First-principles data

| Crystal | Space group | System | Theory | Remark | Result |
|---|---|---|---|---|---|
| SrLaZn2Si2 | P-3m1 | (11-20) surface, 4.2 Å film | HISS | - | work function 3.00 eV |
| InGa4PAs4 | R3m | - | PET-OMat-S+D3(BJ) (machine-learned potential) | - | bulk modulus 65 GPa |
| monoclinic Cd4Zn4S7Te | Pm | - | GW (G0W0 from r2SCAN) | - | calculated widest gap near the Fermi level 1.406 eV; calculated gap between filled and empty levels 1.406 eV |
| monoclinic cadmium arsenide CdAs2 | P2_1/c | (010) face, 8.0 Å slab | r2SCAN | - | electron affinity 4.31 eV |
| orthorhombic copper nickel oxide Cu2NiO3 | Pmmn | (010) face, 4.7 Å slab | PBEsol | not the ground state; doubtful | net magnetic moment 0.03 μB per atom |
| monoclinic copper silver oxide CuAg2O | C2/m | - | r2SCAN+D4 | - | density of states within about 0.4 eV of the Fermi level 0.275 states/eV per atom |
| triclinic Cu4Zn2Ge2S4Te3Se | P1 | - | r2SCAN | - | energy of mixing from Cu2ZnGeS2Te2 and Cu2ZnGeS2Se2 in the C2 structure 6.762 meV/atom |
| triclinic LiCdBO3 | P-1 | (001) face, 5.5 Å slab | r2SCAN+D4 | - | surface energy 0.50 J/m² |
| rhombohedral Ca2AsI | R-3m | (11-20) face, 6.5 Å slab | r2SCAN | - | electron affinity 2.59 eV |
| rhombohedral magnesium nickel oxide MgNiO3 | R-3 | (0001) face, 13.5 Å slab | r2SCAN | - | surface energy 1.00 J/m² |
| TiPt5 | Cmmm | - | TM | - | density of states within about 0.2 eV of the Fermi level 0.823 states/eV per atom |
| hexagonal palladium copper germanide Pd6Cu2Ge | P-62m | (10-10) face, 18.8 Å slab | r2SCAN+D3(BJ)+SOC | - | density of states within about 0.2 eV of the Fermi level 0.438 states/eV per atom |
| ZrMoN | P4/nmm | (101) surface, 11.8 Å film | optB88-vdW | - | calculated band gap 0.00 eV |
| monoclinic VTeI | P2_1/m | - | rSCAN | - | net magnetic moment 0.67 μB per atom |
| NbAu2 | P6/mmm | Ti substituting for Au, 1 in 18 | HSE06 | doubtful | net spin moment of the cell 2.771 μB |
| tetragonal cesium potassium palladium hydride CsKPdH4 | I-4m2 | (100) face, 6.1 Å slab | HSE06 | - | electron affinity 1.10 eV |
| triclinic Sc6C2PSe3 | P-1 | Va_{Sc}^{×} center (next to 2 C, 1 P and 3 Se), 36-site supercell | HSE06 | - | density of states within about 0.4 eV of the Fermi level 0.034 states/eV per atom |
| A15 Nb3Bi | - | Va_{Bi}^{×} center, 32-site supercell | r2SCAN | - | mean outward shift of the defect site's first shell of neighbours -0.058 Å; largest shift of a host atom 0.062 Å |
| hexagonal yttrium germanide Y5Ge3 | P6_3/mcm | Au_{Ge} center, on 1 of 12 sublattice sites | PBEsol | - | density of states within about 0.4 eV of the Fermi level 0.721 states/eV per atom |
| tetragonal Ba2Fe2OSe2F2 | I4/mmm | - | HSE06 | - | largest spin moment on one atom 3.499 μB |
| monoclinic La-Ir-Ru-Ni compound La2Ir2RuNi | C2/m | - | vdW-DF-C09 | doubtful: the average over energy may be far from the value at the Fermi level itself, and can even change the other way | density of states within about 0.4 eV of the Fermi level 0.858 states/eV per atom |
| orthorhombic Nb2CN | Cmc2_1 | (110) face, 4.1 Å slab | PBEsol+DMFT | - | largest lasting moment of a d shell in the paramagnet 0.124 μB; largest instantaneous moment of a d shell 1.647 μB; mass enhancement of the quasiparticles 1.105 |
| tetragonal Ag-Cu-Zn compound AgCu4Zn5 | P4/mmm | (110) face, 8.1 Å slab | r2SCAN+SOC | - | work function 4.55 eV |
| orthorhombic Ta-V-Pt compound TaVPt6 | Pmm2 | - | PBEsol | - | density of states within about 0.4 eV of the Fermi level 0.721 states/eV per atom; energy of mixing from VPt3 and TaPt3 in the Pmmn structure 4.905 meV/atom |
| L21 NbNi2Ga | - | (110) face, 6.3 Å slab | PBEsol | - | work function 4.43 eV |
| NbMo5Ir2 | P-4m2 | neutral Nb vacancy, 32-atom cell | r2SCAN+SOC | - | density of states within about 0.4 eV of the Fermi level 0.944 states/eV per atom |
| hexagonal lanthanum rhodium silicide La2RhSi3 | P6/mmm | Ge_{Si} center, on 1 of 12 sublattice sites | N12 | - | substitution energy 0.24 eV |
| hexagonal Ti-Co-Ga compound Ti6CoGa2 | P-62m | - | LDA | - | density of states within about 0.4 eV of the Fermi level 1.158 states/eV per atom; shear modulus (Hill average) 64.88 GPa; Young's modulus (Hill average) 169.6 GPa; elastic constant C11 242.2 GPa; elastic constant C12 118.1 GPa; elastic constant C13 95.58 GPa |
| trigonal barium strontium vanadium oxide BaSr2V3O9 | P-3m1 | - | r2SCAN | doubtful: the cells may be in different spin or electronic states, so their differences needn't come from the stated change | density 5.861 g/cm³; mean distance to the nearest neighbour 2.084 Å |
| monoclinic zirconium titanium tin sulfide ZrTi2Sn2S10 | C2/m | nanosheet, 1 layer thick | rVV10 | - | electron affinity 5.98 eV |
| Mg4CuGa | C2/c | neutral Ga-on-Mg antisite (12-fold site), 24-atom cell, from the pure elements | HSE06 | doubtful: it includes the strain energy of another functional's geometry | formation energy -0.21 eV |
| Ti2MoNi | P4/mmm | - | LAK | - | density of states within about 0.4 eV of the Fermi level 0.850 states/eV per atom |